{"compound": "AlAu2BaGa", "space_group": "P4/nmm, no. 129", "method": "r2SCAN", "formation energy [eV per atom]": -0.64}
{"compound": "HfPdNiAl", "space_group": "P63mc", "method": "GAM", "remark": "doubtful: it includes the strain energy of another functional's geometry", "formation energy [eV per atom]": -0.45}
{"compound": "RuIrO4", "space_group": "I41md", "method": "PBEsol", "formation energy [eV per atom]": -1.01}
{"compound": "Rh5NiAl6", "space_group": "Immm", "method": "PET-OMat-S (machine-learned potential)", "formation energy [eV per atom]": -0.99}